Calculated properties

1. NbNi2 [P63/mmc], -1% biaxial strain in the (0001) plane: r2SCAN electronic DOS in a window of about ±0.4 eV centered on the Fermi energy 1.287 states/eV per atom, strain energy Es 3.689 meV atom⁻¹, half-trace of the in-plane stress tensor (compression negative) -4.391 GPa
2. Cu4Zn2SiGeS8 [C2], uniaxial strain ∥ [010]: +3%: BEEF-vdW me* 0.22 mₑ
3. PtCo2GeSi2 [Amm2]: RPA@PBEsol (remark: doubtful: it includes the strain energy of another functional's geometry) E_f -0.2 eV/atom
4. PbFe2Cl6 [P-31m]: PBEsol+SOC net spin moment 0.9 μB per atom